First-principles data

| Formula | Symmetry | Case | Functional | Remark | Result |
|---|---|---|---|---|---|
| sodalite-type Mg₄P₆N₁₂S | - | - | derived from first-order quasi-harmonic phonons in HSE06 (with r2SCAN's k-mesh correction) | - | HSE06 thermoelastic relaxation strength Δ at room temperature 1.44 parts per thousand |
| TiWNi₆ | P6̄m2, No. 187 | - | r2SCAN | - | magnetic moment 0.00 μB per atom |
| Na2SnSCl2 | Imm2 | - | r2SCAN+rVV10 | - | incompressibility 32 GPa |
| CuScS2 | P3m1 | - | r2SCAN+rVV10 | - | shear modulus 41 GPa; E-modulus 107 GPa |
| Ta₂Nb₂Re₃ | I4/mmm, No. 139 | (217) slab | PBEsol | - | γ_surf 3.47 J/m2 |
| Zn6Se7 | C2/c | - | r2SCAN+rVV10 | - | atomic volume 22.9 Å³/atom |
| CuHg2AlTe4 | Pmn21 | - | r2SCAN | - | incompressibility 46 GPa |
| GaZr₆N₄ | Cmcm, No. 63 | - | r2SCAN | - | incompressibility 194 GPa |
| TlIn₅P₆ | P31m, No. 157 | - | r2SCAN+rVV10 | - | shear modulus 32 GPa; E-modulus 84 GPa |
| CuMgPtO₄ | P2/m, No. 10 | - | r2SCAN+rVV10 | - | density 7.91 g/cm3; E_coh 4.47 eV/atom |
| Tl₂MgSe₂ | R3̄m, No. 166 | - | rev-vdW-DF2 | - | atomic volume 28.1 Å³/atom |
| LiRu₇N₂ | R3m, No. 160 | - | r2SCAN | - | reflectivity at 58.4 nm (TDDFT) 27.5 %; reflectivity at 30.4 nm (TDDFT) 1.11 %; absorption length at 58.4 nm (TDDFT) 4.2 nm; absorption length at 30.4 nm (TDDFT) 18.4 nm |
| KSnS2 | P63/mmc | - | r2SCAN, from the Fermi surface | - | mean intraband plasma frequency at the r2SCAN level 2.84 eV |
| Al₂B | P3̄m1, No. 164 | - | LDA | - | atomic volume 12.4 Å³/atom |
| SiSe₄ | P4̄, No. 81 | - | r2SCAN+rVV10 | - | magnetic moment 0.00 μB per atom |
| calcium polonide | Fm3̄m, No. 225 | - | HSE06 | - | E_form -1.59 eV/atom |
| Ba₄MgSnNb₂O₁₂ | R3̄m, No. 166 | - | r2SCAN with the gap of HSE06, with independent particles | - | optical constant k of the film at 193 nm 1.17; n_film(193 nm) 2.44 |
| CoNi₂ | Cmcm, No. 63 | - | r2SCAN | - | highest magnetic moment on any atom 2.03 Bohr magnetons; μ_0M_s 1.21 T; magnitude of the spin polarisation of the Fermi-level density of states 68 %; E(lowest non-FM order) − E(FM) 38 meV per magnetic atom |
| NaRhS₂ | R3̄m, No. 166 | - | r2SCAN | - | density 4.47 g/cm3; energy above the convex hull of competing phases 10 meV/atom; E_coh 4.04 eV/atom |
| Cu2ZnAl | P3m1 | - | PBEsol | - | magnetic moment 0.00 μB per atom |
| NaFeNb₂O₆ | P4₂/nmc, No. 137 | - | r2SCAN | - | magnetic moment 0.35 μB per atom |
| hafnium germanate | I4₁/amd, No. 141 | temperature: 300 | r2SCAN | - | lattice thermal conductivity along [001] at room temperature obtained by solving the BTE with r2SCAN force constants 14.29 W/(m·K); r2SCAN lattice thermal conductivity to linear CTE ratio κL/α at room temperature 4.68 MW/m |
| Zr₅Pt₂Au₃In₃Sn₂ | Imm2, No. 44 | (031) slab | r2SCAN | may be polar | γ_surf 1.72 J/m2 |
| rhombohedral cesium lead trifluoride | - | - | r2SCAN with spin-orbit coupling | - | CBM spin splitting (r2SCAN) 334 meV; r2SCAN k-linear spin-splitting coefficient at the CBM 1.53 eV Å; Rashba character of the spin texture around the conduction band minimum in r²SCAN 100 %; single-axis share of the spin texture at the conduction band minimum in r²SCAN 50 %; r²SCAN-calculated overall uniaxial share of spin polarisation at the conduction band edge 50 %; valley splitting at the valence band maximum (r2SCAN) 0.000 meV |
| V₂IrC | R3̄m, No. 166 | - | r2SCAN | - | incompressibility 291 GPa |
| rock-salt mercuric selenide | Fm3̄m, No. 225 | - | r2SCAN | - | magnetic moment 0.00 μB per atom |
| Mg₅Al₆O₁₄ | P1̄, No. 2 | - | r2SCAN | - | atomic volume 9.3 Å³/atom |
| Ti₆ON | P3̄1c, No. 163 | (112̄2) slab | r2SCAN | - | E_vac − EF 3.94 eV |
| Al₂Sn₃F₁₂ | C2/m, No. 12 | - | r2SCAN | - | magnetic moment 0.00 μB per atom |
| ordered SrLaTa₀.₅Nb₀.₅VO₆ | Pc, No. 7 | - | r2SCAN+U | - | incompressibility 155 GPa |
| Cd2B2O5 | P-1 | wavelength: 248, thickness: 2000, diameter: 80, bias: 5, gap: HSE06, bands: semilocal, electron mobility: 100 | AMSET (on r2SCAN's bands) | with an input set by hand | hole drift mobility in the photodiode 1.0 cm2/V·s |
| Pt₃SnO₈ | R3̄m, No. 166 | temperature: 300 | r2SCAN | - | κL along the highest-κ direction at room temperature (r2SCAN, BTE) 59.22 W/(m·K); average LTC at room temperature excluding isotope scattering, from r2SCAN Boltzmann transport calculations 58.84 W/(m·K); r2SCAN BTE 4ph share of heat-carrying phonon scattering at room temperature 3.2 %; Λ at κ_cum/κL = 0.5 (r2SCAN phonon BTE, 300 K) 252.5 nm; phononic thermal conductivity κph parallel to the crystallographic a axis at room temperature from the BTE at the r2SCAN level 59.22 W/(m·K); b-axis lattice thermal conductivity at room temperature from the Boltzmann transport equation with r2SCAN 59.22 W/(m·K) |